Crystal, Space group, System, Method, Remark, Result
amorphous Ga-Zn-O with Ga:Zn = 5:1, -, "O atom (neighbours Ga at 1.84 Å (which has 4 O), Ga at 1.87 Å (4 O), Ga at 1.93 Å (5 O)), non-defective cell, melt-quench realization 2", HSE06 ΔSCF on r²SCAN geometries, not checked against measurements; a learned potential made the glass, O 1s binding energy relative to the average for oxygen in the defect-free film 0.10 eV
monoclinic HfO₂, P2₁/c, "Ca incorporated on the Hf sublattice, q = -2, w/o free-carrier scattering, directional avg.", PBEsol (partly with r²SCAN force constants) + T-matrix and Boltzmann transport, the same calculation in r2SCAN missed its lab check on dopants that give free carriers; the defect's scattering is probably a little low; the host's anharmonic force constants fit less well than usual, "lattice thermal conductivity at 300 K for a defect concentration of 1 × 10¹⁷ cm⁻³ 13.1 W m-1 K-1; phononic thermal conductivity at 300 K with 1 × 10¹⁸ defects per cubic centimeter 13.1 W m-1 K-1; lattice thermal conductivity (LTC) with 1 × 10^19 defects/cm^3 at T = 300 K 12.9 W m-1 K-1; κ_ph (T = 300 K, N_def = 1 × 10²⁰ cm⁻³) 11.6 W m-1 K-1; phonon heat conductivity for 1 × 10²¹ defects per cubic centimeter at 300 K 7.07 W m-1 K-1"
clean Si(111)-2×2 with adatoms, -, "band of the wag of BH2 bonded to Si (one mode per cell) at the reacting site after the step BH3(g) → BH2* + H* (at an adatom and the nearest rest atom (bare Si and bare Si)), 1.5 nm² cell", r²SCAN+rVV10, the product may have lower forms, "vibrational frequency in the harmonic approximation 879 cm⁻¹; harmonic freq. (deuterated, H → D) 698 cm⁻¹"
amorphous InGaZnO4 (cooled at 3 K/ps), -, "In atom (bonded to 6 O; to 5 O without the defect; 3.53 Å from the defect) at an O vacancy holding one H (charge +1; as H on metal; the missing O was bonded to 2 In, 1 Ga and 1 Zn; nearest metals In at 2.1 Å, Zn at 2.2 Å, Ga at 2.2 Å, In at 2.8 Å and Ga at 3.3 Å)", r2SCAN, "not checked against measurements; a learned potential made the glass; includes a lasting rearrangement of the glass; without the cell's charged background, about 0.2 eV higher per unit of positive charge; with the core hole its sign may differ", "In 1s binding energy shift in the initial-state approximation, relative to the In mean in the pristine film -0.29 eV; In 1s BE shift (initial state only, same atom, defective minus pristine) -0.05 eV"
hexagonal La₂O₃, P3̄m1, "La vacancy, charge -2, spin 1/2, about Cs symmetry, nucleus: O with 1 O at 2.41 Å and 6 La at 2.73 to 2.87 Å, with the most spin", HSE06, this charge is never the stable one; the state is in doubt, ¹⁷O A_iso -55.1 MHz; electron–nuclear dipolar coupling constant T for ¹⁷O (A∥ = A_iso + 2T) -102 MHz; ¹⁷O NQCC -11.9 MHz; asymmetry parameter η 0.07; spin-up minus spin-down electron count in the atom's Voronoi cell 0.682 electrons; PAW-sphere s spin population of the atom 0.012 electrons
amorphous In-Zn oxide (In:Zn = 1:3), -, "O atom (bonded to 2 In and 2 Zn; 3.61 Å from the defect) at an O vacancy (charge 0; the missing O was bonded to 1 In and 3 Zn; nearest metals Zn at 1.7 Å, In at 1.9 Å, Zn at 2.1 Å, Zn at 2.4 Å and Zn at 3.2 Å)", HSE06 on r²SCAN geometries, such values missed their lab check; a learned potential made the glass; it may ionize in a larger cell, ¹⁷O QCC (C_Q) -1.70 MHz
"stack of α-In2Se3-type Ga2Se3 (fourfold side up), α-In2Se3-type Ga2Se3 (fourfold side down) and α-In2Se3-type Ga2Se3 (fourfold side down) (bottom to top) in AcBbA BcCaB CaAbC stacking", -, "stacking notation starts at the bottom, capitals mark anions", LDA, not checked against measurements, a (constrained to the monolayer lattice constant a_ML) 3.736 angstrom
beta-Si₃N₄, P6₃/m, "Cr incorporated on the Si sublattice, charge +1, spin 1/2, about Cs symmetry, nucleus: Si with 4 N at 1.72 to 1.77 Å, 3.06 Å from the atom with the most spin", DD-PBE0 on HSE06 geometries, -, spin-up minus spin-down electron count in the atom's Voronoi cell 0.003 electrons